Simulation summary

## Hg2WO4 (space group P2/c)
the Wannier-Mott model (on r²SCAN's masses and permittivity) results
effective Bohr radius of the Mott-Wannier exciton: 6.0 angstrom
exciton binding energy in the hydrogenic Wannier model: 0.274 eV

## Bi(NH2)S (space group Immm)
optB86b-vdW results
E_form: -0.19 eV/atom